First-principles data

Formula  Space group  Theory  Result
orthorhombic F₃Mn₂O  No. 62  r²SCAN+U  Mn 3d electron count per atom (filled states) 5.0; centre of gravity of the occupied Mn 3d states with respect to the top of the valence band -3.05 eV; O 2p electron count per atom (filled states) 5.1; centre of gravity of the occupied O 2p states with respect to the top of the valence band -3.25 eV; F 2p electron count per atom (filled states) 5.7; centre of gravity of the occupied F 2p states with respect to the top of the valence band -4.96 eV
cubic Ba₃Rh₄Sn₄  No. 217  r2SCAN  Ba 5p electron count per atom (filled states) 5.9; mean energy of the filled barium 5p states measured from the Fermi level -13.69 eV; Rh 4d electron count per atom (filled states) 8.5; mean energy of the filled rhodium 4d states measured from the Fermi level -2.23 eV; Sn 5s electron count per atom (filled states) 1.6; mean energy of the filled tin 5s states measured from the Fermi level -7.42 eV